Computed values

Compound & Symmetry & System & Functional & Remark & Result \\
\hline
monoclinic barium disilicate & - & As replacing Si, 8f site at (0.07, 0.11, 0.77), most favorable growth conditions for the defect & r2SCAN with HSE06 band edges & further charges may be stable & formation energy (E_F = E_g/2) 1.59 eV \\
hexagonal Eu4OBr6(11-20) & P63mc & Br (out of EuBr2) termination above EuBr (out of EuBr2) and Eu2OBr2, from the bulk band edges & r2SCAN+rVV10 & - & E_vac − E_CBM 2.14 eV \\
orthorhombic BaMg2Se3(001) & Immm & BaSe termination above Mg, from the bulk band edges & r2SCAN+rVV10 & - & IP 4.43 eV \\
ZrSiO4 & I41/amd & O vacancy & DD-RSH-CAM & further charges may be stable & (0/+2) level relative to the valence band maximum 4.48 eV; (0/+2) level's depth below the conduction band minimum 3.54 eV; (-1/0) level relative to the valence band maximum 6.88 eV; (-1/0) level's depth below the conduction band minimum 1.14 eV; (-2/-1) level relative to the valence band maximum 7.14 eV; (-2/-1) level's depth below the conduction band minimum 0.88 eV \\
monoclinic Y3In5S12(10-1) & P21/m & a half layer of Y termination above InS & r2SCAN & - & filled surface-state level above E_v 0.30 eV; offset of the empty surface band minimum below the bulk CBM 0.26 eV; mean in-plane tensile surface stress -0.3 N/m \\
orthorhombic Zr2Al3(010) & Fdd2 & a half layer of Al termination above Zr & r2SCAN & - & electron work function 3.84 eV \\
hexagonal BaVSe3(10-10) & - & BaSe termination above 2 Se & r2SCAN & - & atom-projected moment m of the V atoms closest to the surface 1.45 μ_B \\
monoclinic SnTaSe4 & C2/m & - & r2SCAN+rVV10 & - & volume per atom 25.0 Å3/atom \\
SrY2O4 & Fd-3m & Sr vacancy & r2SCAN with HSE06 band edges & - & number of unpaired electrons per defect of charge -2 0.00 \\
beta-gallium(III) oxide & C2/m & In-N pair (In(Ga)–N(O)) & HSE06 & - & metastable (+2/+3) level relative to the valence band maximum 0.64 eV; metastable (+2/+3) level's depth below the conduction band minimum 3.55 eV; metastable (+1/+2) level relative to the valence band maximum 0.35 eV; metastable (+1/+2) level's depth below the conduction band minimum 3.83 eV \\
3C-silicon carbide & - & B-vacancy pair (B(Si)–Va(C)) & HSE06 & - & net magnetic moment of the defect with charge +1 0 μ_B \\
vacancy-ordered double perovskite cesium chloroplatinate(111) & Fm-3m & Cs termination above 3 Cl, from the bulk band edges & HSE06 & - & IP 7.47 eV \\
cubic YRh3C(110) & Pm-3m & 2 Rh termination above YRhC & r2SCAN & - & electron work function 4.01 eV \\
Mg2ZnP2 & P3m1 & P on Zn's site & r2SCAN with HSE06 band edges & - & emission FWHM at room temperature for hole capture in charge state -2 0.37 eV \\
C40 TaSi2 & P6222 & dilute Te solute & r2SCAN & it replaces Si; with a chemical potential of -0.22 eV for the replaced atom & solution energy relative to the elemental solute 2.37 eV \\
SrSc2O4 & Pnma & Li on Sr's site & r2SCAN with HSE06 band edges & - & (0/+1) level relative to the valence band maximum 0.52 eV; (0/+1) level's depth below the conduction band minimum 4.64 eV; (-1/0) level relative to the valence band maximum 0.66 eV; (-1/0) level's depth below the conduction band minimum 4.50 eV \\
monoclinic Ba2CaAl2P4 & C2/m & Ca-on-Ba antisite defect, under the most favorable growth conditions for the defect & r2SCAN+rVV10 with HSE06 band edges & - & formation energy (E_F = E_g/2) 0.43 eV \\
monoclinic C7H3AgN2O6(010) & P21/c & O termination above ON, from the bulk band edges & HSE06 & - & IP 7.11 eV \\
monoclinic BaZn2 & C2/c & neutral vacant Zn site, at the Zn-rich extreme & r2SCAN & - & unrelaxed defect formation energy 0.91 eV \\
orthorhombic BaMg2Ti2O7(010) & Imm2 & TiO2 termination above O, from the bulk band edges & r2SCAN & - & IP 5.87 eV \\
tetragonal Nb3Au2(103) & I4/mmm & a half layer of Nb termination above Nb and Au & r2SCAN & - & perpendicular relaxation of the outermost niobium atoms away from the slab's central plane -0.26 Å \\
triclinic Mg2B2O5 (magnesium pyroborate) & P-1 & Be replacing B, Wyckoff position 2i (0.16, 0.12, 0.83), at the chemical potential limit that most favours the defect & r2SCAN with HSE06 band edges & further charges may be stable & defect formation energy at the valence band maximum (q = +1) 2.10 eV; defect formation energy at the valence band maximum (q = 0) 1.66 eV; defect formation energy at the valence band maximum (q = -1) 3.90 eV \\
orthorhombic Ba2InGaO5 & Imma & vacant In site & r2SCAN with HSE06 band edges & - & (+2/+3) level relative to the valence band maximum 0.22 eV; (+2/+3) level's depth below the conduction band minimum 2.69 eV; (-3/-2) level relative to the valence band maximum 1.08 eV; (-3/-2) level's depth below the conduction band minimum 1.83 eV \\
YIn3S6 & P21/m & N on S's site, site 2e at 0.96 0.25 0.1 & r2SCAN with HSE06 band edges & - & number of unpaired electrons per defect of charge +3 0.00; number of unpaired electrons per defect of charge +2 1; number of unpaired electrons per defect of charge +1 0.00; number of unpaired electrons per defect of charge -1 0.00 \\
tetragonal Yb2MgSi2(110) & P4/mbm & a half layer of Mg termination above Yb & r2SCAN & - & atom-projected moment m of the Yb atoms closest to the surface 0.13 μ_B \\
trigonal MoSeS (molybdenum sulfide selenide) & P-3m1 & Se-on-Mo antisite defect, under the most favorable growth conditions for the defect & r2SCAN+rVV10 with HSE06 band edges & further charges may be stable & formation energy (E_F = E_g/2) 3.47 eV \\
cubic K3P6N11 & P4132 & Si replacing N, crystallographic site 12d, x/a = 0.12, y/b = 0.2, z/c = 0.45 & r2SCAN with HSE06 band edges & - & (+1/+2) level relative to the valence band maximum 0.27 eV; (+1/+2) level's depth below the conduction band minimum 5.12 eV; (0/+1) level relative to the valence band maximum 1.07 eV; (0/+1) level's depth below the conduction band minimum 4.32 eV; (-1/0) level relative to the valence band maximum 2.81 eV; (-1/0) level's depth below the conduction band minimum 2.59 eV \\
orthorhombic CaMgOS(010) & Pca21 & CaS termination above MgO, from the bulk band edges & HSE06 & - & IP 5.74 eV \\
Zn2GaO2N & Cmc21 & Mg on Ga's site & r2SCAN with HSE06 band edges & - & (-1/0) level relative to the valence band maximum 1.18 eV; (-1/0) level's depth below the conduction band minimum 1.46 eV \\
rhombohedral ScAl3 (scandium trialuminide) & R-3m & Al_Sc + Sc_Al antisite pair, charge: 0 & r2SCAN & - & ΔE for site exchange of a nearby atom pair 2.51 eV \\
monoclinic Zn3In2Cl8 & C2/m & - & r2SCAN+rVV10 & - & theoretical monolayer energy gap 4.35 eV; theoretical minimum direct band gap of the monolayer 4.40 eV \\
zircon-type thulium orthophosphate(100) & - & O termination above TmPO2, from the bulk band edges & r2SCAN & 4f levels left out & E_vac − E_CBM 1.13 eV \\